DFT results

- wurtzite AlN with Y on 8.33% of the cation sites, (0001) film at +2% biaxial strain, one quasi-random Al44Y4N48 cell: LDA (remark: the same calculation in r2SCAN+rVV10 missed its lab check) optical permittivity perpendicular to c 4.81, optical permittivity along c 4.98
- wurtzite-type GaN with magnesium substituted on 16.7% and hafnium on 16.7% of the cation sites, (0001) film at +2% biaxial strain, one quasi-random Ga32Mg8Hf8N48 cell: r²SCAN (remark: the same calculation in r2SCAN+rVV10 missed its lab check) optical permittivity perpendicular to c 5.64, optical permittivity along c 5.79
- wurtzite Al0.67Sc0.33N with Ti on 2.08% of the cation sites and C on 2.08% of the anion sites, stress-free, one quasi-random Al31Sc16TiCN47 cell: LDA (remark: the same calculation in r2SCAN+rVV10 missed its lab check) optical permittivity perpendicular to c 5.53, optical permittivity along c 5.84
- wurtzite AlN with Ca on 16.7% of the cation sites and Ti on 16.7% of the cation sites, (0001) film at -3% biaxial strain, one quasi-random Al32Ca8Ti8N48 cell: r²SCAN (remark: the same calculation in r2SCAN+rVV10 missed its lab check) optical permittivity perpendicular to c 5.13, optical permittivity along c 5.33
- wurtzite-type AlN with beryllium substituted on 25% and tin on 25% of the cation sites, stress-free, one quasi-random Al24Be12Sn12N48 cell: GGA-PBEsol (remark: the same calculation in r2SCAN+rVV10 missed its lab check) optical permittivity perpendicular to c 5.66, optical permittivity along c 5.90
- wurtzite-type AlN with zinc substituted on 8.33% and tin on 8.33% of the cation sites, stress-free, one quasi-random Al40Zn4Sn4N48 cell: HSE (remark: the same calculation in r2SCAN+rVV10 missed its lab check) optical permittivity perpendicular to c 4.43, optical permittivity along c 4.65
- wurtzite-type AlN with calcium substituted on 12.5% and tin on 12.5% of the cation sites, stress-free, one quasi-random Al36Ca6Sn6N48 cell: r²SCAN (remark: the same calculation in r2SCAN+rVV10 missed its lab check) optical permittivity perpendicular to c 4.74, optical permittivity along c 4.93
- wurtzite AlN alloyed with Sc at 8.33% of the cation sites, (0001) film at +2% biaxial strain, one quasi-random Al44Sc4N48 cell: r²SCAN (remark: the same calculation in r2SCAN+rVV10 missed its lab check) optical permittivity perpendicular to c 4.43, optical permittivity along c 4.61
- wurtzite-type AlN with calcium substituted on 8.33% and silicon on 8.33% of the cation sites, stress-free, one quasi-random Al40Ca4Si4N48 cell: r²SCAN+rVV10 (remark: this method missed its lab check) optical permittivity perpendicular to c 4.35, optical permittivity along c 4.52
- wurtzite-type ZnO with lithium substituted on 8.33% and boron on 8.33% of the cation sites, stress-free, one quasi-random Zn40Li4B4O48 cell: r²SCAN+rVV10 (remark: this method missed its lab check) optical permittivity perpendicular to c 3.99, optical permittivity along c 4.07
- wurtzite-type GaN with magnesium substituted on 4.17% and tantalum on 2.08% of the cation sites, stress-free, one quasi-random Ga45Mg2TaN48 cell: LDA (remark: the same calculation in r2SCAN+rVV10 missed its lab check) optical permittivity perpendicular to c 5.72, optical permittivity along c 5.93
- wurtzite-type AlN with zinc substituted on 16.7% and zirconium on 16.7% of the cation sites, (0001) film at +3% biaxial strain, one quasi-random Al32Zn8Zr8N48 cell: r²SCAN (remark: the same calculation in r2SCAN+rVV10 missed its lab check) optical permittivity perpendicular to c 5.27, optical permittivity along c 5.46